Simulation summary

Calculations on yttrium fluoride in R-3c, rhombohedral with HSE06 hybrid DFT yield a calculated band gap Eg of 9.3 eV. With DFT (PBE), we obtain for VNb2TaO8 in P2/m, monoclinic (+1% uniaxial deformation along [100]) a calculated band gap Eg of 0.0 eV. With rev-vdW-DF2, we obtain for ordered Sn0.5Ge0.5S0.5Se0.5 in Pm, monoclinic (strained +0.75% in shear between [010] and [100]) a calculated band gap Eg of 0.6 eV. In the lab, WB (Cmcm) shows a band gap of 0 eV (β, orthorhombic Bf CrB-type, metallic, no gap). With WC, we obtain for beta-tungsten monoboride in Cmcm, orthorhombic a calculated band gap Eg of 0.0 eV.